First-principles data

[DFT (PBEsol)] H-terminated Si(100)-(2×1) (one H per dimer atom), band of the antisymmetric deformation of CH3 bonded to N (the higher in wavenumber of 2 such; one mode per cell) at the reacting site after the step Si-H* + Hf(NEtMe)4 → Si-NEtMe* + HfH(NEtMe)3, 1.2 nm² cell (remark: not checked against measurements; the product may have lower forms): IR intensity per cell with the field normal to the surface = 0.0 km/mol
[r2SCAN+rVV10] amorphous SiO2 with 4.1 OH per nm², band of the antisymmetric deformation of CH3 bonded to N (mixed with the antisymmetric deformation of CH3 bonded to C; 5 modes per cell) at the reacting site before the step O-H* + O-Hf(NEtMe)3* → (O)2Hf(NEtMe)2* + HNEtMe (earlier: Hf(NEtMe)4 binds at O-H and loses NEtMe as HNEtMe), 1.5 nm² cell (remark: not checked against measurements; one small patch, and a learned potential made the glass): IR intensity per cell with the field normal to the surface = 7.3 km/mol